First-principles data

monoclinic Zn₂WCu₁₂ (C2/m) by PET-OMat-S (machine-learned potential) => enthalpy of formation 0.15 eV per atom
cubic TiNbVIr (F4̄3m) by DFT (PBEsol) => enthalpy of formation -0.47 eV per atom
tetragonal Sn₃Pb₅S₂Se₄Te₂ (I4/mmm) by HSE06 hybrid DFT (remark: doubtful: it includes the strain energy of another functional's geometry) => enthalpy of formation -0.44 eV per atom
monoclinic Ge₂C₃ (Cm) by optB86b-vdW (remark: doubtful: it includes the strain energy of another functional's geometry) => enthalpy of formation 0.61 eV per atom
rhombohedral Ba₂NiCu (R3m) by r2SCAN meta-GGA => enthalpy of formation 0.00 eV per atom
DyAl (Pm-3m) by MACE-MPA-0 (machine-learned potential) => enthalpy of formation -0.40 eV per atom
tetragonal KCuFCl₂ (I4/mcm) by HSE06 hybrid DFT (remark: doubtful: it includes the strain energy of another functional's geometry) => enthalpy of formation -1.45 eV per atom
rhombohedral Cd₃Zn₂SeTe₄ (R3m) by r2SCAN meta-GGA => enthalpy of formation -0.58 eV per atom